Calculated properties

We ran derived from r²SCAN and from the RPA on the volume (on r²SCAN's orbitals) on ordered ZnTe0.5S0.5 (space group Cm) and found that its RPA-induced shrinkage is -0.1 %.

We ran r2SCAN meta-GGA on the (110) surface of Al2TeSe2 (space group Cc) (remark: may be polar) and found that its surface energy is 0.3 J m-2.

When Y3NiSn2 (space group Pnma) is calculated with r2SCAN meta-GGA, the incompressibility is 71 GPa.

When the (111) surface plane of Sr4Nb4O11 (space group P4/mmm) is calculated with r2SCAN meta-GGA, the surface energy is 1.3 J m-2.

We ran r2SCAN meta-GGA on Sc2Fe3Ir (space group P63/mmc) and found that its modulus of elasticity in shear is 74 GPa and its modulus of elasticity in tension is 186 GPa.

When ordered K0.8Na0.2Cl (space group R-3m) is calculated with r²SCAN+rVV10, the volume is 28 A^3/atom.

When sulvanite-type Cu3NbTe4 (reaction: uptake_Te) is calculated with the RPA on a reaction (on r²SCAN's orbitals, with some energies from r²SCAN+rVV10) (remark: with the correction of another form of a product), the energy given off on taking up solid Te by the RPA is 0.00 eV per Te atom.

When the (110) surface plane of FeB2 (space group Pnma) (ISPIN = 1) is calculated with r2SCAN meta-GGA, the surface energy is 3.0 J m-2.

We ran r²SCAN+rVV10 on CuInSnSe4 (space group I-4) and found that its volume is 26 A^3/atom.

We ran r²SCAN with spin-orbit coupling in second variation on Cu2MnI4 (space group I-42m) and found that its orbital moment mL of the most magnetic atom calculated with r²SCAN is 0.024 μB.

We ran r²SCAN+DMFT at 600 K, paramagnetic on Ca2VO3 (space group Immm) (double counting: following, bands: r2scan, kelvin: 600) and found that its calculated energy gap of the paramagnetic state from dynamical mean-field theory is 0.0 eV, its largest long-lived local moment of the paramagnet along a single axis from dynamical mean-field theory is 1.88 μB and its largest instantaneous local magnetic moment along one axis from DMFT is 2.30 μB.

When the (331) surface plane of Ti2NbPd (space group Fm-3m) is calculated with r2SCAN meta-GGA, the work function is 4.1 eV.